DFT results

According to DFT (r2SCAN), Rb2BaNpO5 [Immm, no. 71] has a net spin moment of 0.00 Bohr magnetons per atom.
At the DFT (r2SCAN) level, Cs3PtO4 [I4/mmm] shows a net spin moment of 0.00 Bohr magnetons per atom.